Computed values

wurtzite zinc(II) oxide (P63mc, hexagonal), substitutional vanadium on the Zn site, net spin moment: 0 μB for charge +3, 1 μB for charge +2 | DFT (r2SCAN) (remark: this method missed its lab check) | transition level above valence band (+3/+2) 0.22 eV | transition level below conduction band (+3/+2) 1.04 eV